Formula & Case & Method & Remark & ²⁷Al Fermi contact coupling A$_{iso}$ [MHz] & Axial part b of the aluminum-27 hyperfine interaction (A∥ = A$_{iso}$ + 2b) [MHz] \\
\hline
corundum (aluminum oxide) & vanadium at the Al position, charge -1, spin 3/2, about C3 symmetry, nucleus: Al with 6 O at 1.86 to 1.99 Å, 3.51 Å from the atom with the most spin, mean of 3 alike & r²SCAN on HSE06 geometries & the isotropic part lacks core polarization & 4.64 & 0.62 \\
w-aluminum nitride & $\mathrm{B_{Al}}$–$\mathrm{Ge_{Al}}$ complex, charge 0, spin 1/2, about C1 symmetry, nucleus: Al with 4 N at 1.88 to 1.89 Å, 3.18 Å from the atom with the most spin & HSE06 & this charge is never the stable one; the isotropic part lacks core polarization & 16.4 & 1.37 \\